Simulation summary

Crystal & Symmetry & Case & Theory & Remark & Result \\
\hline
MoOBr$_2$ on the Mo/Si-terminated (110) surface of tetragonal MoSi$_2$ & - & - & rev-vdW-DF2 & this method missed its lab check on binding energies & harmonic Gibbs free energy of adsorption at 10 Pa and 200 °C -3.29 eV; harmonic Gibbs free energy of adsorption at 10 Pa and 300 °C -2.98 eV; harmonic Gibbs free energy of adsorption at 10 Pa and 400 °C -2.67 eV \\
aqueous species Zn(H$_2$NSO$_3$)(H$_2$O)$_5$⁺ & - & octahedral, singlet, ligand bound by 1 amide N; ligand, in any protonation state: sulfamate & ωB97M-V/SMD//B3LYP-D4 with 12 explicit outer waters & a structure keeps a stray imaginary mode & sum of IAO charges on the outer-shell water molecules 0.44 e \\
gas-phase reaction MgCp(iBu) → MgCp + iBu & - & - & PBE0-D3(BJ) & not checked against measurements & ΔH$_{diss}$(298 K) of the bond 239.6 kJ mol⁻¹; reaction entropy at 298 K and 1 bar 167 J/(mol K) \\
tungsten (110) substrate carrying an adsorbed layer of atomic chlorine & - & 1.14 nm² of surface per periodic cell & rev-vdW-DF2 & - & surface work function at 7.0 adsorbates/nm² 4.56 eV; mean net charge per adsorbate from Bader analysis, coverage 7.0 per nm² -0.57 e; surface work function at 8.8 adsorbates/nm² 5.02 eV; mean net charge per adsorbate from Bader analysis, coverage 8.8 per nm² -0.54 e; surface work function at 10.5 adsorbates/nm² 5.14 eV; mean net charge per adsorbate from Bader analysis, coverage 10.5 per nm² -0.52 e \\
gas-phase DI channel e⁻ + ZrH$_3$Cl → 2e⁻ + ZrH$_3$⁺ + Cl & - & - & r²SCAN-D4//ωB97X-D3(BJ) & not checked against measurements & 0 K thermochemical limit for the reaction 12.81 eV \\
reaction Al(hfac)(CH3)2* → Al(hfac)(CH3)* + CH3* on Ru(0001) & - & hfac: hexafluoroacetylacetonate & harmonic transition-state theory on rev-vdW-DF2 & this method missed its lab check on barriers & log10 of the rate constant of the forward reaction in s⁻¹ at 200 °C 12.1; log10 of the rate constant of the forward reaction in s⁻¹ at 300 °C 12.2; log10 of the rate constant of the forward reaction in s⁻¹ at 400 °C 12.3; log10 of the reverse rate constant in s⁻¹ at 300 °C, per site at unit coverages 3.8; log10 of the reactive sticking coefficient at 300 °C 0.0 \\
orthorhombic Y$_3$AlC$_3$ & Pmma & at the r2SCAN equilibrium geometry, lattice constants ordered b < a < c & PBEsol & without dispersion, so weakly bound layers or chains may lie too far apart & ρ₀λ product along a (constant mean free path approximation) 21.7 ×10⁻¹⁶ Ω m²; ρλ along the b axis at constant λ 18.4 ×10⁻¹⁶ Ω m²; ρ₀λ product along c (constant mean free path approximation) 50.7 ×10⁻¹⁶ Ω m²; ρλ (constant λ, from direction-averaged σ) 25.0 ×10⁻¹⁶ Ω m² \\
InGaZnO$_4$ with an amorphous structure & - & In atom (bonded to 5 O; to 6 O without the defect; 2.48 Å from the defect) at an O vacancy holding one H (charge -1; as H on metal; the missing O was bonded to 1 In, 2 Ga and 1 Zn; nearest metals Zn at 1.8 Å, Ga at 2.2 Å, Ga at 2.4 Å, In at 2.5 Å and Ga at 2.9 Å) & r2SCAN & such values missed their lab check, which had only other elements; a learned potential made the glass; it may ionize in a larger cell; metals trap two of the electrons, and in HSE06 such forms are almost never as stable as charge +1; includes a lasting rearrangement of the glass & ¹¹⁵In C_Q 332 MHz; asymmetry η$_Q$ of the quadrupole coupling tensor 0.18 \\